DFT results

NaAgN2O6 in #148 | DFT-LDA (remark: doubtful: it includes the strain energy of another functional's geometry) | energy of mixing from NaNO3 and AgNO3 in the R-3c structure -2.456 meV/atom
Ba2Sb2O2Te3 in C2/m | DFT-LDA | mean electron effective mass 0.23 m_e
Ba2SnMnO6 in #225 | PET-OMat-S (machine-learned potential) (remark: not the ground state; without LO-TO splitting) | highest zone-center phonon frequency 627 cm-1
Pd5Pb in #12 | r²SCAN-L | density of states within about 0.2 eV of the Fermi level 0.663 states/eV per atom
ZrP2O6F2 in P-3m1 | rVV10 | calculated band gap 4.11 eV
Na2HfF6 in #162 | r²SCAN (remark: without LO-TO splitting) | highest zone-center phonon frequency 589 cm-1
Rh2Ga2Ge in #164 | r²SCAN | density 8.955 g/cm³ | mean distance to the nearest neighbour 2.514 Å | lattice constant a 4.134 Å | lattice constant c 5.237 Å | mean distance from the Rh site to its 11 nearest neighbours 2.663 Å
CaO, +1.5% shear deformation between [110] and [001] | MS2 | energy relative to the unstrained cell 0.789 meV/atom | shear stress 1.207 GPa